[r2SCAN+rVV10] bare molybdenum (110) substrate, band of the C-H stretch of CH bonded to two C and two Mo (the lower in wavenumber of 2 such; one mode per cell) at the reacting site after the step C5H5* → C5H4* + H* (earlier: Cp is adsorbed alone), cell covering 1.1 square nanometres (remark: such values missed their lab check in r2SCAN+rVV10; the product may have lower forms): harmonic normal-mode frequency = 2800 cm^-1, ω_harm (D in place of H) = 2076 cm^-1